Calculated properties

Task: estimate the r2SCAN result for strontium peroxide [I4/mmm].
Answer: density 4.75 g/cm³ and cohesive energy 4.58 eV/atom
As measured, SrO2 (I4/mmm) has a density of 4.78 g/cm³ (tetragonal, 298 K).

Q: What does Boltzmann equation in r²SCAN+U, with Na's mass set to 108 give for Mn3 Na2 O7 [P1̄] (temperature: 300, grain: 50, mass of: Na, mass: 108.0)?
A: The mean width of the phonons, as a share of their frequency, at 300 K by the Boltzmann equation in r2SCAN+U, with one element's mass changed is 1.32 %, the share of the lattice thermal conductivity that is tunnelling between modes at 300 K by the Boltzmann equation in r2SCAN+U, with one element's mass changed is 10.10 %, the share of the heat-carrying phonons' scattering that is by four-phonon collisions at 300 K by the Boltzmann equation in r2SCAN+U, with one element's mass changed is 8.2 % and the free path beyond which half of the heat is carried at 300 K by the Boltzmann equation in r2SCAN+U, with one element's mass changed is 8.2 nm.